Within PBEsol ΔSCF on r2SCAN+rVV10 geometries, a surface Cu atom (bonded to O, and to O of the adsorbate; 0.6 Å below the adsorbate-free surface's top heavy atom) beside intact adsorbed acetylacetone (enol) on bare Cu2O(111) (coverage 0.81 per nm²) (remark: its lab check passed, but had no case like this; another termination may be more stable; the surface is metastable, as it has a lower form; includes a rearrangement of the slab; less sure for a transition metal in a compound) is found to have a Cu 2p3/2 binding energy shift relative to the substrate peak of 0.27 eV.